First-principles data

- α-PbO2-type germanium(IV) oxide, Ru dopant on a Ge site (Ru_{Ge}), 1 out of 8: r²SCAN a-axis length 4.324 Å, cell length b 5.352 Å, length of lattice vector c 4.838 Å, mean distance between the dopant and its 6 nearest neighbours 1.969 Å, ΔV/V (per-atom volumes) 2.224 %
- rhombohedral Sc₄RhZnGa₂ (space group R3̄m): r²SCAN a-axis length 4.679 Å, length of lattice vector c 22.85 Å
- WTi2SiC4 (space group P3m1), Ta substituting for W, 1 in 4: r²SCAN a-axis length 3.255 Å, length of lattice vector c 10.81 Å, mean distance between the dopant and its 4 nearest neighbours 2.089 Å, ΔV/V (per-atom volumes) 0.599 %
- SbTe (space group P-3m1), Mo substituting for Sb (site 1 of 3), 1 in 18: r2SCAN+D3(BJ) a-axis length 4.278 Å, length of lattice vector c 24.08 Å, mean distance between the dopant and its 6 nearest neighbours 2.847 Å, ΔV/V (per-atom volumes) -0.647 %
- Nb3Mo3PtAl (space group R3), Zn substituting for Al, 1 in 4: r²SCAN a-axis length 7.182 Å, length of lattice vector c 8.736 Å, mean distance between the dopant and its 12 nearest neighbours 2.833 Å, ΔV/V (per-atom volumes) -0.173 %
- tetragonal Sr₂AgCuO₄ (space group P4/mmm): GGA-PBEsol a-axis length 5.705 Å, length of lattice vector c 3.385 Å, mass per unit volume 6.189 g cm⁻³, mean distance to the closest neighbouring atom 2.118 Å, mean Sr–neighbor distance (8 nearest neighbors) 2.635 Å
- trigonal Ti₃AgS₆ (space group P3̄1c), Se dopant on a S site (Se_{S}), 1 out of 24: r²SCAN a-axis length 5.962 Å, length of lattice vector c 12.80 Å, mean distance between the dopant and its 4 nearest neighbours 2.627 Å, ΔV/V (per-atom volumes) 0.539 %
- monoclinic ZrSe₂Br₂ (space group C2/m), Nb dopant on a Zr site (Nb_{Zr}), 1 out of 10: HSE06+D3 a-axis length 6.766 Å, cell length b 12.36 Å, length of lattice vector c 7.214 Å, mean distance between the dopant and its 8 nearest neighbours 2.690 Å, ΔV/V (per-atom volumes) -0.817 %
- trigonal ordered In₀.₂₅Ga₀.₇₅Se₀.₈₇₅S₀.₁₂₅ (space group P3m1), As dopant on a Se site (As_{Se}) (site 3 of 7), 1 out of 21: r2SCAN+D3(BJ) a-axis length 3.809 Å, length of lattice vector c 32.11 Å, mean distance between the dopant and its 3 nearest neighbours 2.405 Å, ΔV/V (per-atom volumes) -0.669 %
- trigonal Nb₂Mo₆CN₇ (space group P3m1), P dopant on a N site (P_{N}) (site 6 of 7), doped with 3.57% phosphorus: r²SCAN (remark: doubtful: the cells may differ in a second way, such as a distortion that only some of them made, so their differences needn't come from the stated change) a-axis length 2.902 Å, length of lattice vector c 22.88 Å, ΔV/V (per-atom volumes) 1.751 %
- Al3BP2As2 (space group Pmm2), Se substituting for P (next to 4 Al), 1 in 18: r²SCAN a-axis length 3.767 Å, cell length b 3.771 Å, length of lattice vector c 10.92 Å, mean distance between the dopant and its 4 nearest neighbours 2.493 Å, ΔV/V (per-atom volumes) 0.321 %
- monoclinic Ti₇CuAl₆ (space group P2/m), Zr dopant on a Ti site (Zr_{Ti}) (site 2 of 4), 1 out of 14: r²SCAN a-axis length 6.901 Å, cell length b 2.839 Å, length of lattice vector c 11.62 Å, mean distance between the dopant and its 12 nearest neighbours 2.878 Å, ΔV/V (per-atom volumes) 1.501 %
- rhombohedral SrSnF₆ (space group R3̄m): HSE a-axis length 7.314 Å, length of lattice vector c 7.308 Å, mass per unit volume 4.713 g cm⁻³, mean distance to the closest neighbouring atom 2.060 Å, mean Sr–neighbor distance (12 nearest neighbors) 2.777 Å
- orthorhombic discandium trisulfide (space group Fddd), Li dopant on a Sc site (Li_{Sc}) (site 1 of 2), 1 out of 16: r²SCAN a-axis length 7.393 Å, cell length b 10.39 Å, length of lattice vector c 22.15 Å, mean distance between the dopant and its 6 nearest neighbours 2.615 Å, ΔV/V (per-atom volumes) -0.404 %
- cubic CaTl₃ (space group Pm3̄m): r²SCAN a-axis length 4.823 Å; vs measured: a = 4.796 Å (L1_2)
- monoclinic Ag₈Al₃ (space group C2/m): r²SCAN a-axis length 9.202 Å, cell length b 3.893 Å, length of lattice vector c 10.57 Å
- corundum-type dititanium trioxide, Sb dopant on a Ti site (Sb_{Ti}), 1 out of 16: r²SCAN a-axis length 5.157 Å, length of lattice vector c 13.76 Å, mean distance between the dopant and its 6 nearest neighbours 2.212 Å, ΔV/V (per-atom volumes) 2.435 %
- trigonal Zr₄TiNbN₆ (space group P3m1): r²SCAN a-axis length 3.183 Å, length of lattice vector c 15.60 Å
- tetragonal trimanganese dinitride (space group I4/mmm): GGA-PBEsol a-axis length 2.815 Å, length of lattice vector c 11.57 Å; vs measured: a = 2.974, c = 12.126 Å (tetragonal)
- Ta2Pd9Zn (space group P4/mmm), Ti substituting for Ta, 1 in 8: r²SCAN a-axis length 3.916 Å, length of lattice vector c 11.71 Å, mean distance between the dopant and its 12 nearest neighbours 2.763 Å, ΔV/V (per-atom volumes) -0.252 %
- tetragonal ThOsSi₃ (space group I4mm), Ge dopant on a Si site (Ge_{Si}) (5-fold site), doped with 6.67% germanium: r²SCAN a-axis length 4.251 Å, length of lattice vector c 9.970 Å, mean distance between the dopant and its 5 nearest neighbours 2.646 Å, ΔV/V (per-atom volumes) 0.612 %
- tetragonal BeHgGeSe₄ (space group I4̄), Si dopant on a Ge site (Si_{Ge}), 1 out of 5: r²SCAN a-axis length 5.709 Å, length of lattice vector c 10.37 Å, mean distance between the dopant and its 4 nearest neighbours 2.293 Å, ΔV/V (per-atom volumes) -0.576 %
- triclinic ordered MoSe₁.₂₅Te₀.₇₅ (space group P1): r2SCAN+D3(BJ) a-axis length 3.387 Å, cell length b 5.863 Å, length of lattice vector c 13.87 Å
- RuPtNi2 (space group P4/mmm), Au substituting for Pt, 1 in 8: r²SCAN a-axis length 2.646 Å, length of lattice vector c 7.165 Å, mean distance between the dopant and its 12 nearest neighbours 2.662 Å, ΔV/V (per-atom volumes) 0.479 %
- YRh2B2C (space group I4/mmm): r²SCAN a-axis length 3.767 Å, length of lattice vector c 10.35 Å, mass per unit volume 7.422 g cm⁻³, mean distance to the closest neighbouring atom 1.917 Å, smallest interatomic separation 1.494 Å
- monoclinic Sr₂FeTaO₆ (space group P2₁/c): HSE (remark: not the ground state) a-axis length 5.622 Å, cell length b 5.606 Å, length of lattice vector c 9.709 Å, mass per unit volume 6.763 g cm⁻³, mean distance to the closest neighbouring atom 2.097 Å, lattice parameter β (conventional cell) 125.4 deg
- rhombohedral In₂Ga₃AlN₆ (space group R3), O dopant on a N site (O_{N}) (site 4 of 4), 1 out of 12: r²SCAN a-axis length 5.736 Å, length of lattice vector c 16.08 Å, mean distance between the dopant and its 4 nearest neighbours 2.092 Å, ΔV/V (per-atom volumes) 1.413 %
- rhombohedral Ga₄Al₂BP₇ (space group R3m): r²SCAN a-axis length 3.779 Å, length of lattice vector c 65.05 Å
- monoclinic ordered Ta₀.₅Nb₀.₅As₀.₅P₀.₅ (space group Pc): r²SCAN a-axis length 4.797 Å, cell length b 9.594 Å, length of lattice vector c 6.266 Å
- trigonal Au₃Ag₇In₂ (space group P3m1), Pb dopant on an Ag site (Pb_{Ag}) (site 1 of 7), 1 out of 28: r²SCAN (remark: doubtful: the cells may differ in a second way, such as a distortion that only some of them made, so their differences needn't come from the stated change) a-axis length 2.976 Å, length of lattice vector c 29.64 Å, mean distance between the dopant and its 12 nearest neighbours 3.247 Å, ΔV/V (per-atom volumes) 3.229 %
- monoclinic SrHfV₂O₈ (space group C2/m), N dopant on an O site (N_{O}) (site 2 of 3), 1 out of 32: HSE a-axis length 8.998 Å, cell length b 5.703 Å, length of lattice vector c 7.299 Å, d_avg (doped site to nearest atom) 1.727 Å, ΔV/V (per-atom volumes) 0.545 %
- cubic TaFe₄Zn (space group F4̄3m): r²SCAN a-axis length 6.736 Å